First-principles data

According to transition-state theory on RPBE//r²SCAN+rVV10, the etch step (*O)3Si(OH) + HCl(g) → (*O)3SiCl + H2O(g) (HCl replacing OH) on amorphous SiO2 with 1.4 free OH per nm² (at the Si that starts bonded to O at 1.62, O at 1.64, O at 1.64 and O at 1.66 Å, whose 1.62 Å bond breaks, 1.45 nm² cell) (remark: r2SCAN+rVV10 missed its lab check on barriers; one patch of a glass that a learned potential made; one site of one small amorphous model; other bonds change too; the surface is metastable, as it has a lower form) has a base-10 logarithm of the reaction rate in s⁻¹ per unoccupied site, starting from the gaseous reactant at 1 Torr and 25 °C of -19.4, a base-10 logarithm of the reaction rate in s⁻¹ per unoccupied site, starting from the gaseous reactant at 1 Torr and 250 °C of -10.3 and a base-10 logarithm of the reaction rate in s⁻¹ per unoccupied site, starting from the gaseous reactant at 1 Torr and 600 °C of -5.4.